At the DFT (PBEsol) level, MnFeF6 in R-3, No. 148 (remark: not the ground state) shows a K_0 of 13 GPa.